When NiPtAu2 (P4mm, tetragonal) is calculated with r2SCAN, the electrons per atom (filled shells, Ni 3d) is 8.7, the band centre from the Fermi level (filled shells, Ni 3d) is -2.00 eV, the electrons per atom (filled shells, Pt 5d) is 9.1, the band centre from the Fermi level (filled shells, Pt 5d) is -3.24 eV, the electrons per atom (filled shells, Au 5d) is 9.7 and the band centre from the Fermi level (filled shells, Au 5d) is -4.42 eV.

We ran HSE06 on Bi2RhS4Cl (C2/m) and found that its calculated band gap is 1.35 eV.

When La2Pd3AgSi4 (P-4m2) is calculated with r2SCAN, the nearest neighbours (Pd–Si) is 2.45 Å, the nearest neighbours (Ag–Si) is 2.56 Å and the nearest neighbours (La–Si) is 3.26 Å.

When TiRhAs (Pnma, orthorhombic) is calculated with r2SCAN, the permittivity at 633 nm (ε1) is 6.0 and the permittivity at 633 nm (ε2) is 26.

When Ca3Mg2Cu2As4 (P-3m1, trigonal) is calculated with r2SCAN, the electron density of states mass is 1.7 m_e, the effective density of conduction states at 300 K is 5.5e+19 per cm³, the distance to the next conduction band is 0.05 eV, the hole mass is 0.28 m_e, the hole density of states mass is 0.78 m_e and the effective density of valence states at 300 K is 1.7e+19 per cm³.

We ran r2SCAN + SOC on UO3 (I41/amd, tetragonal) and found that its valence spin splitting is 0.00 meV, its valence spin splitting coefficient α is 0.00 eV Å, its conduction spin splitting is 0.00 meV and its conduction spin splitting coefficient α is 0.00 eV Å.

We ran r2SCAN on ThCr2Ge2 (I4/mmm, tetragonal) and found that its net magnetic moment is 0.00 μB per atom.

When BaFe2F7 (P21/c, monoclinic) is calculated with r2SCAN+U, the nearest neighbours (Fe–F) is 1.91 Å and the nearest neighbours (Ba–F) is 2.63 Å.